[r2SCAN] Li3LaAt6 (C2), neutral La-on-Li antisite (site 2 of 3), 30-atom cell, from the pure elements: defect formation energy = 0.60 eV
[PBEsol] FePd3 (I4/mmm), (100) surface, 7.7 Å film: surface energy = 2.02 J m⁻²
[HSE06] IrPd5 (P-6m2), Ag substituting for Pd (site 2 of 3), 1 in 45 (remark: doubtful: it includes the strain energy of another functional's geometry): substitution energy = -0.24 eV
[EV93] Au2K2Cs (Cmc21), (100)-oriented surface, 10.3-Å-thick slab: E_vac − EF = 2.10 eV
[r2SCAN+SOC] CuY5Te4 (I4/m), (110)-oriented surface, 20.1-Å-thick slab: E_vac − EF = 3.40 eV
[SG4] BiCa (P63/mmc), (10-10)-oriented surface, 4.2-Å-thick slab (remark: doubtful): E_vac − EF = 2.59 eV
[LDA] Fe3Ge (Pm-3m), Cd substituting for Fe, 1 in 24 (remark: doubtful: it includes the strain energy of another functional's geometry): substitution energy = 1.71 eV
[HSE06] Al2NiRu2Nb (Amm2), Ga replacing Al (next to 4 Al, 2 Nb, 4 Ni and 4 Ru), 12.5% Ga doping: electronic DOS in a window of about ±0.4 eV centered on the Fermi energy = 0.417 states/eV per atom